- SiH$_2$Cl on Si-terminated CoSi$_2$(111) with a preadsorbed CO density of 3.6 × 10¹⁴ cm⁻², 1.12 nm² cell: rev-vdW-DF2 minimum bond length from adsorbed-species silicon to surface cobalt 2.33 angstrom, minimum Si-Si bond length between adsorbate and surface 2.82 angstrom, r(Si–H) within the adsorbate 1.50 angstrom, r(Si–Cl) within the adsorbate 2.12 angstrom